Ag [Fm$\bar{3}$m], freestanding nanowire (growth direction [110], diameter 0.78 nm), 8 atoms in one repeat length | r2SCAN | fraction of bulk bonds broken in the ideal cut (bond cutoff 3.48 Å) 33 % | proportion of under-coordinated atoms in the unrelaxed, as-cut geometry 88 %
Nb [Im$\bar{3}$m], freestanding nanowire (growth direction [100], diameter 0.79 nm), 9 atoms in one repeat length | r2SCAN | fraction of bulk bonds broken in the ideal cut (bond cutoff 3.45 Å) 35 % | proportion of under-coordinated atoms in the unrelaxed, as-cut geometry 89 %
W [Im$\bar{3}$m], freestanding nanowire (growth direction [110], diameter 1.28 nm), 36 atoms in one repeat length | r2SCAN | fraction of bulk bonds broken in the ideal cut (bond cutoff 3.3 Å) 22 % | proportion of under-coordinated atoms in the unrelaxed, as-cut geometry 67 %
NiSi [Pnma], freestanding nanowire (growth direction [010], diameter 0.8 nm), 14 atoms per unit cell, composition Ni$_7$Si$_7$ | r2SCAN | fraction of bulk bonds broken in the ideal cut (bond cutoff 2.72 Å) 32 % | proportion of under-coordinated atoms in the unrelaxed, as-cut geometry 79 %
TiN [Fm$\bar{3}$m], freestanding nanowire (growth direction [100], diameter 1.19 nm), 50 atoms per unit cell, composition Ti$_{25}$N$_{25}$ | r2SCAN | fraction of bulk bonds broken in the ideal cut (bond cutoff 2.54 Å) 13 % | proportion of under-coordinated atoms in the unrelaxed, as-cut geometry 64 %
Os [P63/mmc], free-standing 1 nm diameter [0001] nanowire, 24 atoms per repeat | r2SCAN | fraction of bulk bonds broken in the ideal cut (bond cutoff 3.21 Å) 25 % | proportion of under-coordinated atoms in the unrelaxed, as-cut geometry 75 %
WC [P$\bar{6}$m2], freestanding nanowire (growth direction [0001], diameter 0.87 nm), 16 atoms per unit cell, composition W$_8$C$_8$ | r2SCAN | fraction of bulk bonds broken in the ideal cut (bond cutoff 2.64 Å) 21 % | proportion of under-coordinated atoms in the unrelaxed, as-cut geometry 62 %
Mo$_3$Si [Pm$\bar{3}$n], freestanding nanowire (growth direction [100], diameter 0.55 nm), 8 atoms per unit cell, composition Mo$_6$Si$_2$ | r2SCAN | fraction of bulk bonds broken in the ideal cut (bond cutoff 3.28 Å) 48 % | proportion of under-coordinated atoms in the unrelaxed, as-cut geometry 100 %
Ru [P6$_3$/mmc], freestanding nanowire (growth direction [10$\bar{1}$0], diameter 0.47 nm), 6 atoms in one repeat length | r2SCAN | fraction of bulk bonds broken in the ideal cut (bond cutoff 3.17 Å) 53 % | proportion of under-coordinated atoms in the unrelaxed, as-cut geometry 100 %
TiAl [P4/mmm], freestanding nanowire (growth direction [100], diameter 0.85 nm), indices of the four-atom cell, 14 atoms per repeat, as Al7Ti7 | r2SCAN | fraction of bulk bonds broken in the ideal cut (bond cutoff 3.37 Å) 33 % | proportion of under-coordinated atoms in the unrelaxed, as-cut geometry 86 %
Pt [Fm$\bar{3}$m], freestanding nanowire (growth direction [110], diameter 1.26 nm), 23 atoms in one repeat length | PBEsol | fraction of bulk bonds broken in the ideal cut (bond cutoff 3.32 Å) 20 % | proportion of under-coordinated atoms in the unrelaxed, as-cut geometry 61 %
RuAl [Pm$\bar{3}$m], freestanding nanowire (growth direction [111], diameter 0.44 nm), 6 atoms per unit cell, composition Al$_3$Ru$_3$ | r2SCAN | fraction of bulk bonds broken in the ideal cut (bond cutoff 3.1 Å) 57 % | proportion of under-coordinated atoms in the unrelaxed, as-cut geometry 100 %
Cu [Fm-3m], free-standing 1.02 nm diameter [110] nanowire, 18 atoms per repeat | r2SCAN | fraction of bulk bonds broken in the ideal cut (bond cutoff 3.03 Å) 22 % | proportion of under-coordinated atoms in the unrelaxed, as-cut geometry 67 %
CuAl$_2$ [I4/mcm], freestanding nanowire (growth direction [001], diameter 0.48 nm), 6 atoms per unit cell, composition Al$_4$Cu$_2$ | r2SCAN | fraction of bulk bonds broken in the ideal cut (bond cutoff 3.06 Å) 42 % | proportion of under-coordinated atoms in the unrelaxed, as-cut geometry 100 %
Au [Fm$\bar{3}$m], freestanding nanowire (growth direction [100], diameter 1.07 nm), 21 atoms in one repeat length | r2SCAN | fraction of bulk bonds broken in the ideal cut (bond cutoff 3.5 Å) 27 % | proportion of under-coordinated atoms in the unrelaxed, as-cut geometry 76 %
VSi$_2$ [P6$_2$22], freestanding nanowire (growth direction [0001], diameter 0.48 nm), 9 atoms per unit cell, composition V$_3$Si$_6$ | r2SCAN | fraction of bulk bonds broken in the ideal cut (bond cutoff 2.99 Å) 53 % | proportion of under-coordinated atoms in the unrelaxed, as-cut geometry 100 %
NiAl [Pm$\bar{3}$m], freestanding nanowire (growth direction [110], diameter 1.15 nm), 36 atoms per unit cell, composition Al$_{18}$Ni$_{18}$ | r2SCAN | fraction of bulk bonds broken in the ideal cut (bond cutoff 2.97 Å) 22 % | proportion of under-coordinated atoms in the unrelaxed, as-cut geometry 67 %
TaN [P$\bar{6}$m2], freestanding nanowire (growth direction [0001], diameter 0.62 nm), 8 atoms per unit cell, composition Ta$_4$N$_4$ | r2SCAN | fraction of bulk bonds broken in the ideal cut (bond cutoff 2.67 Å) 33 % | proportion of under-coordinated atoms in the unrelaxed, as-cut geometry 75 %
RhSi [Pnma], freestanding nanowire (growth direction [010], diameter 0.75 nm), 10 atoms per unit cell, composition Rh$_5$Si$_5$ | r2SCAN | fraction of bulk bonds broken in the ideal cut (bond cutoff 2.89 Å) 32 % | proportion of under-coordinated atoms in the unrelaxed, as-cut geometry 80 %
Al$_3$Ti [I4/mmm], freestanding nanowire (growth direction [100], diameter 0.46 nm), D022 structure, 4 atoms per repeat, as Al3Ti | r2SCAN | fraction of bulk bonds broken in the ideal cut (bond cutoff 3.24 Å) 58 % | proportion of under-coordinated atoms in the unrelaxed, as-cut geometry 100 %
CoAl [Pm-3m], free-standing 0.96 nm diameter [100] nanowire, 18 atoms per repeat, as Al9Co9 | PBEsol | fraction of bulk bonds broken in the ideal cut (bond cutoff 2.93 Å) 25 % | proportion of under-coordinated atoms in the unrelaxed, as-cut geometry 78 %
CoSi$_2$ [Fm$\bar{3}$m], freestanding nanowire (growth direction [110], diameter 0.46 nm), 5 atoms per unit cell, composition Co$_2$Si$_3$ | r2SCAN | fraction of bulk bonds broken in the ideal cut (bond cutoff 2.76 Å) 52 % | proportion of under-coordinated atoms in the unrelaxed, as-cut geometry 100 %
MoSi$_2$ [I4/mmm], freestanding nanowire (growth direction [110], diameter 0.47 nm), 6 atoms per unit cell, composition Mo$_2$Si$_4$ | r2SCAN | fraction of bulk bonds broken in the ideal cut (bond cutoff 3.13 Å) 53 % | proportion of under-coordinated atoms in the unrelaxed, as-cut geometry 100 %
TaAs [I4$_1$md], freestanding nanowire (growth direction [100], diameter 0.62 nm), 6 atoms per unit cell, composition Ta$_3$As$_3$ | r2SCAN | fraction of bulk bonds broken in the ideal cut (bond cutoff 3.13 Å) 33 % | proportion of under-coordinated atoms in the unrelaxed, as-cut geometry 100 %
RhAl [Pm$\bar{3}$m], freestanding nanowire (growth direction [111], diameter 0.44 nm), 6 atoms per unit cell, composition Al$_3$Rh$_3$ | r2SCAN | fraction of bulk bonds broken in the ideal cut (bond cutoff 3.09 Å) 57 % | proportion of under-coordinated atoms in the unrelaxed, as-cut geometry 100 %
NbP [I4$_1$md], freestanding nanowire (growth direction [110], diameter 0.66 nm), 10 atoms per unit cell, composition Nb$_5$P$_5$ | r2SCAN | fraction of bulk bonds broken in the ideal cut (bond cutoff 3.06 Å) 33 % | proportion of under-coordinated atoms in the unrelaxed, as-cut geometry 90 %
NbAs [I41md], free-standing 1.29 nm diameter [110] nanowire, 36 atoms per repeat, as Nb18As18 | r2SCAN | fraction of bulk bonds broken in the ideal cut (bond cutoff 3.16 Å) 18 % | proportion of under-coordinated atoms in the unrelaxed, as-cut geometry 56 %
TiSi [Pnma], freestanding nanowire (growth direction [100], diameter 0.42 nm), 6 atoms per unit cell, composition Ti$_3$Si$_3$ | r2SCAN | fraction of bulk bonds broken in the ideal cut (bond cutoff 3.08 Å) 58 % | proportion of under-coordinated atoms in the unrelaxed, as-cut geometry 100 %
TiSi$_2$ [Fddd], freestanding nanowire (growth direction [100], diameter 0.47 nm), a < b < c setting, 6 atoms per wire unit cell, composition Ti$_2$Si$_4$ | r2SCAN | fraction of bulk bonds broken in the ideal cut (bond cutoff 3.06 Å) 50 % | proportion of under-coordinated atoms in the unrelaxed, as-cut geometry 100 %
CoSi [P213], free-standing 1.08 nm diameter [100] nanowire, 38 atoms per repeat, as Co19Si19 | r2SCAN | fraction of bulk bonds broken in the ideal cut (bond cutoff 2.75 Å) 22 % | proportion of under-coordinated atoms in the unrelaxed, as-cut geometry 63 %
Rh [Fm$\bar{3}$m], freestanding nanowire (growth direction [110], diameter 0.63 nm), 6 atoms in one repeat length | r2SCAN | fraction of bulk bonds broken in the ideal cut (bond cutoff 3.23 Å) 39 % | proportion of under-coordinated atoms in the unrelaxed, as-cut geometry 100 %
Al [Fm-3m], free-standing 0.76 nm diameter [110] nanowire, 8 atoms per repeat | r2SCAN | fraction of bulk bonds broken in the ideal cut (bond cutoff 3.38 Å) 33 % | proportion of under-coordinated atoms in the unrelaxed, as-cut geometry 88 %